DFT results

Q: What does DFT (LDA) give for orthorhombic K2Se3 (Cmc21, No. 36) (-2% biaxial strain parallel to (010))?
A: The maximum first-shell K–neighbour separation r_max is 3.671 Å and the strain perpendicular to the (010) plane is 1.870 %.

Task: estimate the DFT (LDA) result for hexagonal NbSiC2 (P63mc, No. 186).
Answer: lowest q = 0 optical phonon frequency ν_opt (minus sign if imaginary) 69.35 1/cm

Task: estimate the DFT-PBE result for a nanosheet of GaInSSe (ε_biax = +0.75% in plane).
Answer: calculated minimum direct energy gap 1.348 eV

Q: What does DFT-PBEsol give for hexagonal TaGaC2 (P63mc, No. 186) (at the lattice parameters of GaVC2) (remark: doubtful: the gap is so narrow that the bands may be inverted)?
A: The electron band mass is 0.50 m_e.